Calculated properties

When the elementary step Ni(CH2CHCH2)2(ads) + H(ads) → Ni(CH2CHCH2)(ads) + CH3CHCH2(ads) on the Al-terminated (10-11) surface of Ni2Al3 is calculated with r²SCAN+rVV10//rev-vdW-DF2 (remark: this method puts whole depositions too far uphill), the ΔE of reaction with adsorbates at infinite separation is -0.86 eV.